DFT results

Within PBEsol, TiNiCuAl(110) in #216 (8.3 Å thick film) is found to have a density of states N(E) averaged over approximately EF ± 0.2 eV of 0.707 states/eV per atom.
SrAg2GaS4(100) in #121 (10.1 Å thick film) was studied in r2SCAN+D3(BJ) (remark: doubtful: the cells may differ in a second way, such as a distortion that only some of them made, so their differences needn't come from the stated change), where its density of states N(E) averaged over approximately EF ± 0.2 eV equals 0.420 states/eV per atom.
Within HSE06, a (001) film of BaMgAg (film thickness ~9 Å, plane indexed on the ordered lattice, Ca replacing the outermost Ba atoms) is found to have a density of states N(E) averaged over approximately EF ± 0.2 eV of 0.538 states/eV per atom.
Within HSEsol, Pt4Cu3Al3 in P3m1 is found to have a density of states N(E) averaged over approximately EF ± 0.2 eV of 0.290 states/eV per atom.
The (11-20) surface of AlB2-type TaB2 in P6/mmm (4.6 Å film) was studied in PBEsol, where its density of states N(E) averaged over approximately EF ± 0.2 eV equals 0.365 states/eV per atom.
Within HSE06, Pt2ZnGa2 in #127 is found to have a density of states N(E) averaged over approximately EF ± 0.2 eV of 0.154 states/eV per atom.
NbAlC in #129 was studied in PBEsol, where its density of states N(E) averaged over approximately EF ± 0.2 eV equals 0.447 states/eV per atom.
Within WC, the (10-10) surface of AgCrTe2 in R-3m (4.5 Å film) is found to have a density of states N(E) averaged over approximately EF ± 0.2 eV of 0.429 states/eV per atom, a spin polarisation of the electronic states near the Fermi level of 70.64 % and a highest spin magnetic moment among all atomic sites of 4.240 Bohr magnetons.
Within HSE06, the (100) surface of Mg2Si in P4/nmm (10.3 Å film) is found to have a density of states N(E) averaged over approximately EF ± 0.2 eV of 0.203 states/eV per atom.
Within LDA, FeB-type ZrGe(001) (8.1 Å thick film) is found to have a density of states N(E) averaged over approximately EF ± 0.2 eV of 0.614 states/eV per atom.
Mg3Y3Pd2Au(10-10) in #189 (19.3 Å thick film) was studied in HSE06, where its density of states N(E) averaged over approximately EF ± 0.2 eV equals 0.676 states/eV per atom.
Sc2RhZn(110) in #123 (9.1 Å thick film) was studied in PBEsol, where its density of states N(E) averaged over approximately EF ± 0.2 eV equals 0.777 states/eV per atom.
V2MoSi(110) in #40 (3.8 Å thick film) was studied in r2SCAN+D3(BJ), where its density of states N(E) averaged over approximately EF ± 0.2 eV equals 0.976 states/eV per atom.
Within HSE06, TaAs in #194 is found to have a density of states N(E) averaged over approximately EF ± 0.2 eV of 0.258 states/eV per atom and a Fermi velocity averaged over the Fermi surface of 4.571 10⁵ m/s.
Within PBEsol, HfMo2N3(10-10) in #182 (13.0 Å thick film) is found to have a density of states N(E) averaged over approximately EF ± 0.2 eV of 0.375 states/eV per atom.
Within r2SCAN, Hf5Co4Zn in #123 is found to have a density of states N(E) averaged over approximately EF ± 0.2 eV of 0.428 states/eV per atom, a spin polarisation of the electronic states near the Fermi level of 62.55 % and a highest spin magnetic moment among all atomic sites of 1.457 Bohr magnetons.
Within r2SCAN, LaNi4In6(100) in #121 (10.0 Å thick film) is found to have a density of states N(E) averaged over approximately EF ± 0.2 eV of 0.698 states/eV per atom.
TaPt2(001) in #62 (8.5 Å thick film) was studied in PBEsol, where its density of states N(E) averaged over approximately EF ± 0.2 eV equals 0.509 states/eV per atom.
Within HSE06, the (11-20) surface of ZrCuSn in P-6m2 (8.8 Å film) is found to have a density of states N(E) averaged over approximately EF ± 0.2 eV of 0.445 states/eV per atom.
La4YSn3(100) in #140 (12.4 Å thick film) was studied in HSE06, where its density of states N(E) averaged over approximately EF ± 0.2 eV equals 0.750 states/eV per atom.
The (010) surface of CaMg5Sn6 in C2/m (14.3 Å film) was studied in r2SCAN, where its density of states N(E) averaged over approximately EF ± 0.2 eV equals 0.410 states/eV per atom.
Within r2SCAN, a (001) film of Hf2PtAu (film thickness ~13 Å, plane indexed on the ordered lattice, Ti replacing the outermost Hf atoms) is found to have a density of states N(E) averaged over approximately EF ± 0.2 eV of 0.626 states/eV per atom, a spin polarisation of the electronic states near the Fermi level of 6.05 % and a highest spin magnetic moment among all atomic sites of 0.937 Bohr magnetons.
Within r2SCAN, La3Rh2NiSn3(10-10) in #189 (6.5 Å thick film) is found to have a density of states N(E) averaged over approximately EF ± 0.2 eV of 0.497 states/eV per atom.
Within mBEEF, cubic DyH2(110) (3.7 Å thick film) is found to have a density of states N(E) averaged over approximately EF ± 0.2 eV of 1.069 states/eV per atom, a spin polarisation of the electronic states near the Fermi level of -76.22 % and a highest spin magnetic moment among all atomic sites of 4.349 Bohr magnetons.